| Formula | System | Theory | Remark | Result |
|---|---|---|---|---|
| gas-phase protolysis SiCl(CH3)3 + CH3C(O)OH → Si(CH3)3(OC(CH3)(O)) + HCl | - | r2SCAN-D4//ωB97X-D3(BJ) | - | enthalpy change of the reaction at 298 K 7.8 kJ/mol |
| gas-phase formation of SiH4 and HF from SiH3F and H2 by protonolysis | - | PW6B95-D3(BJ)//ωB97X-D3(BJ) | - | enthalpy change of the reaction at 298 K 113.0 kJ/mol |
| gas-phase formation of WOFI3 and HF from WOF2I2 and HI by protonolysis | - | ωB97M-V//ωB97X-D3(BJ) | this method missed its lab check on transition metals' reaction enthalpies | enthalpy change of the reaction at 298 K 46.2 kJ/mol; Gibbs free energy of reaction at 100 °C and 1 bar 46.2 kJ/mol; Gibbs free energy of reaction at 200 °C and 1 bar 46.7 kJ/mol; Gibbs free energy of reaction at 300 °C and 1 bar 47.1 kJ/mol; Gibbs free energy of reaction at 400 °C and 1 bar 47.7 kJ/mol |
| gas-phase abstraction Co(Me-amd)2 + OH → Co(CH3NC(CH3)NCH2)(Me-amd) + H2O | Me-amd: N,N'-dimethylacetamidinate | PW6B95-D3(BJ)//ωB97X-D3(BJ) | the same calculation in ωB97M-V missed its lab check on transition metals' reaction enthalpies; spin-contaminated | enthalpy change of the reaction at 298 K -143.9 kJ/mol |
| gas-phase oxidative addition of SiH2Cl2 to Rh(CH2CHCH2)(CO)2 to form Rh(CH2CHCH2)(SiH2Cl)Cl(CO)2 | - | r2SCAN-D4//ωB97X-D3(BJ) | the same calculation in ωB97M-V missed its lab check on transition metals' reaction enthalpies; the path may end in a higher isomer of the product | enthalpy change of the reaction at 298 K 8.2 kJ/mol |
| the gas-phase abstraction Rh(EtCp)(chd) + F → Rh(cyclo[CH2CHCHCHCHCH])(EtCp) + HF | chd: 1,3-cyclohexadiene | ωB97M-V//ωB97X-D3(BJ) | this method missed its lab check on transition metals' reaction enthalpies | enthalpy change of the reaction at 298 K -223.5 kJ/mol; Gibbs free energy of reaction at 100 °C and 1 bar -233.5 kJ/mol; Gibbs free energy of reaction at 200 °C and 1 bar -236.2 kJ/mol; Gibbs free energy of reaction at 300 °C and 1 bar -238.9 kJ/mol; Gibbs free energy of reaction at 400 °C and 1 bar -241.6 kJ/mol |
| the gas-phase protolysis RuH3F2 + H2 → RuH4F + HF | - | PBE0-D3(BJ)//ωB97X-D3(BJ) | the same calculation in ωB97M-V missed its lab check on transition metals' reaction enthalpies | enthalpy change of the reaction at 298 K -22.2 kJ/mol |
| gas-phase ligand exchange AlF3 + Al(N(CH3)2)3 → Al(N(CH3)2)F2 + Al(N(CH3)2)2F | - | ωB97M-V//ωB97X-D3(BJ) | not checked against measurements | enthalpy change of the reaction at 298 K -25.2 kJ/mol; Gibbs free energy of reaction at 100 °C and 1 bar -35.6 kJ/mol; Gibbs free energy of reaction at 200 °C and 1 bar -38.3 kJ/mol; Gibbs free energy of reaction at 300 °C and 1 bar -41.1 kJ/mol; Gibbs free energy of reaction at 400 °C and 1 bar -43.8 kJ/mol |
| gas-phase ligand exchange Ru(CH3)Cp(CO)2 + AlCl3 → Ru(CH3)Cl(CO)2 + AlCpCl2 | - | r2SCAN-D4//ωB97X-D3(BJ) | not checked against measurements | enthalpy change of the reaction at 298 K 151.3 kJ/mol |
| homogeneous gas reaction AlF3 + SiHCl → Al(SiHClF)F2 (bond insertion) | - | r2SCAN-D4//ωB97X-D3(BJ) | - | enthalpy change of the reaction at 298 K -163.7 kJ/mol |
| gas-phase abstraction MoHCp(CO)3 + NH2 → MoCp(CO)3 + NH3 | - | PBE0-D3(BJ)//ωB97X-D3(BJ) | the same calculation in ωB97M-V missed its lab check on transition metals' reaction enthalpies | enthalpy change of the reaction at 298 K -156.7 kJ/mol |
| gas-phase protolysis Rh(CH2CHCH2)3 + CH3C(O)OH → Rh(CH2CHCH2)2(CH3C(O)O) + CH3CHCH2 | - | ωB97M-V//ωB97X-D3(BJ) | this method missed its lab check on transition metals' reaction enthalpies | enthalpy change of the reaction at 298 K -43.1 kJ/mol; Gibbs free energy of reaction at 100 °C and 1 bar -45.7 kJ/mol; Gibbs free energy of reaction at 200 °C and 1 bar -45.8 kJ/mol; Gibbs free energy of reaction at 300 °C and 1 bar -45.8 kJ/mol; Gibbs free energy of reaction at 400 °C and 1 bar -45.6 kJ/mol |
| the gas-phase abstraction Ti(CH3)Cl3 + SiCl3 → Ti(CH3)Cl2 + SiCl4 | - | ωB97M-V//ωB97X-D3(BJ) | this method missed its lab check on transition metals' reaction enthalpies | enthalpy change of the reaction at 298 K -75.8 kJ/mol; Gibbs free energy of reaction at 100 °C and 1 bar -75.6 kJ/mol; Gibbs free energy of reaction at 200 °C and 1 bar -75.0 kJ/mol; Gibbs free energy of reaction at 300 °C and 1 bar -74.2 kJ/mol; Gibbs free energy of reaction at 400 °C and 1 bar -73.4 kJ/mol |
| gas-phase formation of Sn(PH2)Cl and HCl from SnCl2 and PH3 by protonolysis | - | PW6B95-D3(BJ)//ωB97X-D3(BJ) | - | enthalpy change of the reaction at 298 K 92.3 kJ/mol |
| gas-phase formation of Pt(CH3O)3F3 and HF from Pt(CH3O)2F4 and CH3OH by protonolysis | - | PW6B95-D3(BJ)//ωB97X-D3(BJ) | the same calculation in ωB97M-V missed its lab check on transition metals' reaction enthalpies; strong spin-orbit coupling is left out | enthalpy change of the reaction at 298 K -33.6 kJ/mol |
| gas-phase ligand exchange Co(acac)2 + SiCl4 → Co(acac)Cl + SiCl3OC(CH3)(CHC(CH3)(O)) | acac: acetylacetonate | PW6B95-D3(BJ)//ωB97X-D3(BJ) | not checked against measurements | enthalpy change of the reaction at 298 K 53.5 kJ/mol |